First-principles data

Fe8Co3 (112) (space group C2/m) was studied in r²SCAN, where its surface energy per unit area equals 2.66 J/m^2. Within r²SCAN, Nb5Si3 (110) (space group I4/mcm) is found to have a surface energy per unit area of 2.65 J/m^2.